Simulation summary

With revPBE+D3, we obtain for rutile F2Mg (remark: of the electrons alone, at long wavelengths) a refractive index of 1.41 and a birefringence of 0.0138. Experiment gives it a refractive index of 1.38 (approximate) and a size of the birefringence of 0.012 (single crystal, at 589.3 nm).

Calculations on chalcopyrite-type P2SnZn with revPBE yield an elastic constant C33 of 96.6 GPa, an elastic constant C44 of 49.2 GPa and an elastic constant C66 of 48.9 GPa.

Calculations on NaCl-type BaO with r2SCAN+rVV10 yield a TO phonon at Γ of 113 cm⁻¹. In experiments on it, the zone-centre TO phonon is 132 cm⁻¹ (cubic).

Calculations on KVO3 (Pbcm) with HSE06+D3 yield a formation energy of -2.4 eV per atom. Measurements on it find a formation enthalpy of -1170 kJ/mol, or -2.425 eV/atom (orthorhombic).